| Compound | Symmetry | Method | Remark | Directional harmonic mean hole mass ⟨1/m_h*⟩⁻¹ [m0] |
|---|---|---|---|---|
| CsRbTlInO₄ | P2/m | DFT-LDA | doubtful | 1.200 |